Simulation summary

Formula; Symmetry; Theory; Energy of formation [eV per atom]
Rb3CeU2O9; P3m1; r²SCAN+U; -3.08